Relaxed structures from a DFT study of Co substituting for Ni at the Σ3 (111)[1-10] symmetric tilt grain boundary in CsCl-type NiAl

They can include metastable forms and reference structures, such as a clean host or a free molecule. Learned potentials proposed many of the starting structures, and made any amorphous part.

A bicrystal and its third vector (Al64CoNi63, net moment 2.4 μB), relaxed in r2SCAN:
128
Lattice="8.0999 0 -0.0003 4.05 7.0148 -0.0003 -0.0009 -0.0005 27.1201" pbc="T T T"
Al 1.015 0.586 0.001
Al 5.065 0.587 0
Al 3.04 4.093 0
Al 7.089 4.093 0
Ni 5.064 2.924 1.185
Ni 9.115 2.924 1.181
Ni 7.089 6.432 1.181
Ni 11.14 6.431 1.181
Al 3.039 1.755 1.758
Al 7.09 1.755 1.757
Al 5.065 5.263 1.757
Al 9.115 5.263 1.752
Ni 1.015 0.586 2.58
Ni 5.065 0.584 2.581
Ni 3.038 4.095 2.581
Ni 7.092 4.095 2.581
Al 5.066 2.925 3.526
Al 9.116 2.923 3.524
Al 7.089 6.434 3.524
Al 11.144 6.434 3.524
Ni 3.042 1.757 4.289
Ni 7.093 1.757 4.288
Ni 5.067 5.265 4.288
Ni 9.117 5.264 4.275
Al 1.017 0.588 5.118
Al 5.067 0.588 5.11
Al 3.042 4.095 5.11
Al 7.092 4.095 5.11
Ni 5.068 2.926 5.978
Ni 9.118 2.929 5.975
Ni 7.095 6.433 5.975
Ni 11.141 6.433 5.975
Al 3.041 1.756 6.776
Al 7.094 1.756 6.776
Al 5.068 5.266 6.776
Al 9.118 5.264 6.777
Ni 1.017 0.588 7.614
Ni 5.067 0.584 7.578
Ni 3.039 4.097 7.578
Ni 7.096 4.097 7.578
Al 5.068 2.926 8.444
Al 9.118 2.932 8.448
Al 7.098 6.431 8.448
Al 11.138 6.431 8.448
Ni 3.042 1.757 9.267
Ni 7.095 1.757 9.266
Ni 5.068 5.266 9.266
Ni 9.118 5.265 9.285
Al 1.019 0.589 10.045
Al 5.069 0.595 10.039
Al 3.05 4.093 10.039
Al 7.088 4.093 10.039
Co 5.07 2.927 10.937
Ni 9.12 2.928 10.978
Ni 7.096 6.435 10.978
Ni 11.145 6.435 10.978
Al 3.053 1.763 11.796
Al 7.087 1.763 11.795
Al 5.07 5.256 11.795
Al 9.12 5.266 11.814
Ni 1.021 0.59 12.379
Ni 5.071 0.59 12.384
Ni 3.046 4.097 12.384
Ni 7.095 4.097 12.383
Al 5.07 2.928 13.537
Al 9.12 2.93 13.56
Al 7.097 6.434 13.56
Al 11.143 6.434 13.56
Ni 1.021 0.59 14.743
Ni 5.071 0.588 14.744
Ni 3.044 4.098 14.744
Ni 7.098 4.098 14.744
Al 3.045 1.759 15.315
Al 7.095 1.759 15.314
Al 5.07 5.266 15.314
Al 9.12 5.266 15.32
Ni 5.07 2.928 16.132
Ni 9.12 2.927 16.144
Ni 7.094 6.436 16.144
Ni 11.146 6.436 16.144
Al 1.018 0.588 17.086
Al 5.068 0.589 17.084
Al 3.044 4.095 17.084
Al 7.093 4.095 17.084
Ni 3.042 1.757 17.848
Ni 7.092 1.757 17.848
Ni 5.067 5.264 17.848
Ni 9.117 5.264 17.849
Al 5.067 2.926 18.671
Al 9.117 2.925 18.673
Al 7.092 6.433 18.673
Al 11.143 6.434 18.673
Ni 1.016 0.587 19.539
Ni 5.066 0.587 19.535
Ni 3.042 4.094 19.535
Ni 7.091 4.094 19.535
Al 3.042 1.757 20.34
Al 7.091 1.757 20.34
Al 5.067 5.263 20.34
Al 9.117 5.264 20.34
Ni 5.067 2.926 21.145
Ni 9.117 2.926 21.145
Ni 7.092 6.433 21.145
Ni 11.142 6.433 21.145
Al 1.016 0.587 22.009
Al 5.066 0.587 22.008
Al 3.041 4.094 22.008
Al 7.091 4.094 22.008
Ni 3.041 1.756 22.832
Ni 7.091 1.756 22.832
Ni 5.066 5.264 22.832
Ni 9.116 5.263 22.831
Al 5.065 2.925 23.597
Al 9.115 2.925 23.596
Al 7.09 6.432 23.596
Al 11.14 6.432 23.596
Ni 1.013 0.585 24.541
Ni 5.063 0.586 24.54
Ni 3.038 4.093 24.54
Ni 7.088 4.093 24.54
Al 3.038 1.755 25.363
Al 7.088 1.755 25.363
Al 5.063 5.261 25.363
Al 9.113 5.262 25.363
Ni 5.063 2.923 25.939
Ni 9.113 2.923 25.938
Ni 7.088 6.431 25.938
Ni 11.138 6.431 25.938

A bicrystal and its third vector (Al32CoNi31, net moment 2 μB), relaxed in r2SCAN:
64
Lattice="4.05 0 -0.0003 0 7.0148 0.0004 -0.0022 0.0015 27.1185" pbc="T T T"
Al 1.014 0.587 0.001
Al 3.039 4.092 0
Ni 1.012 2.923 1.183
Ni 3.038 6.432 1.182
Al 3.037 1.755 1.758
Al 1.013 5.262 1.75
Ni 1.013 0.585 2.581
Ni 3.038 4.096 2.581
Al 1.013 2.923 3.526
Al 3.038 6.435 3.525
Ni 3.038 1.756 4.288
Ni 1.013 5.264 4.273
Al 1.013 0.587 5.116
Al 3.038 4.096 5.108
Ni 1.013 2.928 5.979
Ni 3.039 6.433 5.977
Al 3.038 1.756 6.772
Al 1.014 5.266 6.771
Ni 1.012 0.583 7.605
Ni 3.039 4.1 7.573
Al 1.014 2.933 8.447
Al 3.038 6.431 8.449
Ni 3.039 1.758 9.261
Ni 1.014 5.27 9.275
Al 1.014 0.599 10.046
Al 3.039 4.092 10.042
Co 1.014 2.932 10.94
Ni 3.038 6.437 10.977
Al 3.039 1.771 11.787
Al 1.014 5.258 11.805
Ni 1.013 0.592 12.383
Ni 3.04 4.1 12.387
Al 1.014 2.932 13.535
Al 3.039 6.435 13.559
Ni 1.014 0.59 14.745
Ni 3.039 4.1 14.746
Al 3.039 1.759 15.313
Al 1.014 5.268 15.314
Ni 1.013 2.927 16.136
Ni 3.039 6.435 16.148
Al 1.014 0.591 17.086
Al 3.039 4.095 17.084
Ni 3.038 1.759 17.848
Ni 1.014 5.266 17.845
Al 1.014 2.927 18.672
Al 3.039 6.435 18.674
Ni 1.015 0.59 19.537
Ni 3.039 4.095 19.533
Al 3.039 1.758 20.34
Al 1.015 5.264 20.339
Ni 1.014 2.927 21.145
Ni 3.041 6.432 21.144
Al 1.014 0.587 22.007
Al 3.038 4.095 22.006
Ni 3.038 1.756 22.832
Ni 1.013 5.264 22.831
Al 1.012 2.926 23.595
Al 3.037 6.433 23.595
Ni 1.011 0.588 24.538
Ni 3.035 4.095 24.539
Al 3.036 1.756 25.362
Al 1.01 5.264 25.362
Ni 1.011 2.925 25.936
Ni 3.035 6.432 25.936

A bicrystal and its third vector (Al16CoNi15, net moment 1.2 μB), relaxed in r2SCAN:
32
Lattice="4.05 0 0 2.025 3.5074 0 0.0003 -0.0005 27.1281" pbc="T T T"
Al 1.015 0.588 0.002
Ni 5.062 2.927 1.183
Al 3.038 1.757 1.759
Ni 1.013 0.588 2.584
Al 5.063 2.925 3.528
Ni 3.038 1.755 4.282
Al 1.013 0.587 5.115
Ni 5.064 2.925 5.985
Al 3.039 1.756 6.773
Ni 1.013 0.587 7.597
Al 5.064 2.925 8.459
Ni 3.039 1.756 9.267
Al 1.014 0.587 10.056
Co 5.064 2.926 10.948
Al 3.04 1.758 11.791
Ni 1.015 0.59 12.395
Al 5.066 2.928 13.535
Ni 1.018 0.591 14.751
Al 3.043 1.76 15.314
Ni 5.068 2.929 16.146
Al 1.018 0.591 17.089
Ni 3.043 1.76 17.85
Al 5.07 2.929 18.678
Ni 1.021 0.591 19.542
Al 3.046 1.76 20.345
Ni 5.071 2.929 21.15
Al 1.02 0.59 22.015
Ni 3.045 1.758 22.837
Al 5.069 2.927 23.603
Ni 1.018 0.588 24.549
Al 3.043 1.757 25.369
Ni 5.068 2.926 25.946
